Computed values

Crystal; Theory; Theoretical density [g/cc]; Average nearest-neighbor distance ⟨dNN⟩ [Å]; Cell parameter a [Å]; Unit-cell edge length c [Å]; ⟨d⟩ from the Zn site to its 4 NNs [Å]; experimental value
zinc oxide (ZnO); PBEsol; 5.731; 1.970; 3.231; 5.216; 1.971; density = 5.68 g/cm³ (zincite, specific gravity), a = 3.249, c = 5.205 Å (wurtzite, synthetic)